Computed values

According to scalar-relativistic PBE0, an isolated system of one neutral zirconium atom and one neutral osmium atom (lowest state found, classical two-body scattering using the repulsive portion of V(R), COM collision energy) (remark: not checked against measurements) has a diffusion cross-section Q⁽¹⁾ at E = 100 eV of 4.69 Å², a diffusion cross-section Q⁽¹⁾ at E = 300 eV of 3.22 Å², a diffusion cross-section Q⁽¹⁾ at E = 1000 eV of 1.92 Å² and a diffusion cross-section Q⁽¹⁾ at E = 3000 eV of 1.07 Å². According to scalar-relativistic CCSD(T), an isolated system of one neutral cobalt atom and one neutral tellurium atom (lowest state found, classical two-body scattering using the repulsive portion of V(R), COM collision energy) (remark: not checked against measurements; less sure, as one determinant describes the pair poorly) has a diffusion cross-section Q⁽¹⁾ at E = 100 eV of 4.39 Å². According to scalar-relativistic CCSD(T), an isolated system of one neutral sulfur atom and one neutral platinum atom (lowest state found, classical two-body scattering using the repulsive portion of V(R), COM collision energy) (remark: not checked against measurements) has a diffusion cross-section Q⁽¹⁾ at E = 100 eV of 3.97 Å², a diffusion cross-section Q⁽¹⁾ at E = 300 eV of 2.57 Å² and a diffusion cross-section Q⁽¹⁾ at E = 1000 eV of 1.39 Å². At the scalar-relativistic PBE0 level, an isolated system of one neutral carbon atom and one neutral nickel atom (lowest state found, classical two-body scattering using the repulsive portion of V(R), COM collision energy) (remark: not checked against measurements) shows a diffusion cross-section Q⁽¹⁾ at E = 100 eV of 1.77 Å², a diffusion cross-section Q⁽¹⁾ at E = 300 eV of 1.05 Å², a diffusion cross-section Q⁽¹⁾ at E = 1000 eV of 0.506 Å² and a diffusion cross-section Q⁽¹⁾ at E = 3000 eV of 0.209 Å². According to scalar-relativistic MP2, an isolated system of one neutral bromine atom and one neutral osmium atom (lowest state found, classical two-body scattering using the repulsive portion of V(R), COM collision energy) (remark: not checked against measurements) has a diffusion cross-section Q⁽¹⁾ at E = 100 eV of 4.83 Å², a diffusion cross-section Q⁽¹⁾ at E = 300 eV of 3.18 Å², a diffusion cross-section Q⁽¹⁾ at E = 1000 eV of 1.80 Å² and a diffusion cross-section Q⁽¹⁾ at E = 3000 eV of 0.997 Å². At the scalar-relativistic CCSD(T) level, an isolated pair of neutral Ga and Hf atoms (lowest electronic state found, classical scattering by the repulsive part of the potential, by centre-of-mass energy) (remark: not checked against measurements) shows a diffusion cross-section Q⁽¹⁾ at E = 100 eV of 4.48 Å². According to scalar-relativistic CCSD(T), an isolated system of one neutral neon atom and one neutral mercury atom (lowest state found, classical two-body scattering using the repulsive portion of V(R), COM collision energy) (remark: not checked against measurements) has a diffusion cross-section Q⁽¹⁾ at E = 100 eV of 3.74 Å², a diffusion cross-section Q⁽¹⁾ at E = 300 eV of 2.22 Å², a diffusion cross-section Q⁽¹⁾ at E = 1000 eV of 1.13 Å² and a diffusion cross-section Q⁽¹⁾ at E = 3000 eV of 0.558 Å². According to scalar-relativistic ωB97M-V, an isolated pair of neutral Be and Ag atoms (lowest electronic state found, classical scattering by the repulsive part of the potential, by centre-of-mass energy) (remark: not checked against measurements) has a diffusion cross-section Q⁽¹⁾ at E = 100 eV of 2.27 Å², a diffusion cross-section Q⁽¹⁾ at E = 300 eV of 1.26 Å², a diffusion cross-section Q⁽¹⁾ at E = 1000 eV of 0.555 Å² and a diffusion cross-section Q⁽¹⁾ at E = 3000 eV of 0.233 Å². At the scalar-relativistic MP2 level, an isolated system of one neutral manganese atom and one neutral iodine atom (lowest state found, classical two-body scattering using the repulsive portion of V(R), COM collision energy) (remark: not checked against measurements; less sure, as one determinant describes the pair poorly) shows a diffusion cross-section Q⁽¹⁾ at E = 100 eV of 4.65 Å², a diffusion cross-section Q⁽¹⁾ at E = 300 eV of 2.88 Å² and a diffusion cross-section Q⁽¹⁾ at E = 1000 eV of 1.51 Å². According to scalar-relativistic LDA, an isolated pair of neutral C and Te atoms (lowest electronic state found, classical scattering by the repulsive part of the potential, by centre-of-mass energy) (remark: not checked against measurements) has a diffusion cross-section Q⁽¹⁾ at E = 100 eV of 2.93 Å², a diffusion cross-section Q⁽¹⁾ at E = 300 eV of 1.66 Å², a diffusion cross-section Q⁽¹⁾ at E = 1000 eV of 0.786 Å² and a diffusion cross-section Q⁽¹⁾ at E = 3000 eV of 0.339 Å². At the scalar-relativistic MP2 level, an isolated system of one neutral scandium atom and one neutral ruthenium atom (lowest state found, classical two-body scattering using the repulsive portion of V(R), COM collision energy) (remark: not checked against measurements; less sure, as one determinant describes the pair poorly; far from CCSD(T), as second order isn't enough) shows a diffusion cross-section Q⁽¹⁾ at E = 100 eV of 3.60 Å², a diffusion cross-section Q⁽¹⁾ at E = 300 eV of 2.36 Å², a diffusion cross-section Q⁽¹⁾ at E = 1000 eV of 1.33 Å² and a diffusion cross-section Q⁽¹⁾ at E = 3000 eV of 0.671 Å². At the scalar-relativistic MP2 level, an isolated system of one neutral selenium atom and one neutral osmium atom (lowest state found, classical two-body scattering using the repulsive portion of V(R), COM collision energy) (remark: not checked against measurements) shows a diffusion cross-section Q⁽¹⁾ at E = 100 eV of 4.72 Å², a diffusion cross-section Q⁽¹⁾ at E = 300 eV of 3.12 Å², a diffusion cross-section Q⁽¹⁾ at E = 1000 eV of 1.76 Å² and a diffusion cross-section Q⁽¹⁾ at E = 3000 eV of 0.982 Å².